Calculated properties

Ta2Rh5Ni in Pbam, orthorhombic, Fe_Ni center, 1 out of 4 by HSE06 (remark: doubtful: it includes the strain energy of another functional's geometry) => ΔE_sub -0.9 eV
Cu4Sn3Bi in Pmm2, Pb substituting for Bi, 1 in 4 by MACE-MPA-0 (machine-learned potential) => ΔE_sub 0.1 eV
Sc2SbO2 in I4/mmm, Bi substituting for Sb, 1 in 5 by r2SCAN => ΔE_sub 0.2 eV
IrRhCoAl3 in P4mm, tetragonal, Pt_Ir center, 1 out of 4 by HSE06 (remark: doubtful) => ΔE_sub 0.1 eV
In2AlNP2 in P1, triclinic, C_N center (next to 4 In), 1 out of 4 by PET-OMAD-S (machine-learned potential) => ΔE_sub 2.2 eV
Ag2HgSe2 in P-1, triclinic, Zn_Ag center, 1 out of 14 by rMS-RPBEl (remark: doubtful: it includes the strain energy of another functional's geometry) => ΔE_sub 0.5 eV
ordered In0.625Ga0.375Sb in P1, triclinic, Sn_Ga center (site 3 of 3), 1 out of 6 by PBEsol (remark: doubtful) => ΔE_sub 0.5 eV
ScPt2Si2 in P4/nmm, tetragonal, Sn_Si center (4-fold site), 1 out of 16 by r2SCAN => ΔE_sub 1.2 eV
ordered Cd0.75Hg0.25Te in I-42m, tetragonal, Bi_Cd center (site 2 of 2), 1 out of 15 by r2SCAN+D3(BJ)-ATM (remark: doubtful) => ΔE_sub 2.1 eV
MnZn2WO6 in R3, rhombohedral, Bi_Mn center, 1 out of 4 by r2SCAN+rVV10 (remark: not the ground state; doubtful: it includes the strain energy of another functional's geometry) => ΔE_sub 3.6 eV
K2H2AlOF5 in Cmcm, orthorhombic, In_Al center, 1 out of 4 by PBEsol => ΔE_sub 4.6 eV
TiMo2Si2C5 in R3m, rhombohedral, Ta_Ti center, 1 out of 4 by PBEsol => ΔE_sub 0.4 eV
Cu3Nb2O8 in P-1, triclinic, W_Nb center, 1 out of 4 by HSE06 (remark: not the ground state; doubtful: it includes the strain energy of another functional's geometry) => ΔE_sub 2.5 eV
NbTe5 in Cmcm, orthorhombic, Ta_Nb center, 1 out of 6 by MACE-MPA-0 (machine-learned potential) (remark: doubtful: it includes the strain energy of another functional's geometry) => ΔE_sub 0.3 eV
NiV2Se6 in C2/m, monoclinic, As_Se center (site 2 of 3), 1 out of 18 by rVV10 => ΔE_sub 1.0 eV
Ti3C2N in C2/m, monoclinic, Zr_Ti center (site 2 of 2), 1 out of 15 by PBEsol => ΔE_sub 0.6 eV